Simulation summary

| formula | space group | theory | remark | magnetization M [Bohr magnetons per atom] |
|---|---|---|---|---|
| CdGaAsS | R3m, No. 160 | r2SCAN | - | 0.00 |
| HfTiSbSe$_{6}$ | P$\bar{1}$, No. 2 | r2SCAN+rVV10 | - | 0.00 |
| CrHfO$_{5}$ | C2, No. 5 | r2SCAN+rVV10 | - | 0.00 |
| InMo$_{2}$N$_{3}$ | R$\bar{3}$m, No. 166 | r2SCAN | - | 0.00 |
| WSb$_{2}$Se$_{5}$ | P3, No. 143 | r2SCAN+rVV10 | - | 0.00 |
| HfMo2O6 | Pbcn | r2SCAN | - | 0.00 |
| post-titanite CaGe$_{2}$O$_{5}$ | - | r2SCAN | - | 0.00 |
| BaTcSiO$_{5}$ | Pnnm, No. 58 | r2SCAN | - | 0.00 |
| ZnMn$_{2}$MoO$_{6}$ | R3, No. 146 | r2SCAN+U+rVV10 | - | 0.00 |
| TiTa$_{2}$O$_{7}$ | P2$_{1}$/c, No. 14 | r2SCAN+rVV10 | - | 0.00 |
| Sc$_{4}$B$_{3}$Bi | P$\bar{1}$, No. 2 | r2SCAN | the magnetic order is undecided | 0.00 |
| KMnCl$_{3}$ | Pnma, No. 62 | r2SCAN+U+rVV10 | - | 0.00 |